First-principles data

YDy (#187) by LDA → density of states within about 0.2 eV of the Fermi level 5.873 states/eV per atom, mean Fermi velocity 0.775 10⁵ m/s, spin polarisation near the Fermi level -73.38 %, largest spin moment on one atom 4.603 μB
GeSiN2O (#8), -1.2% biaxial strain parallel to (001) by PBEsol → calculated smallest direct gap 4.142 eV
WNbS4, two-dimensional structure, biaxial strain ε∥ = +0.8% by r²SCAN → lowest optical phonon at the zone centre (negative if imaginary) 133.6 cm⁻¹
ordered Si0.125Ge0.875 (#8), +1% biaxial strain parallel to (010) by r²SCAN → volume 23 Å³/atom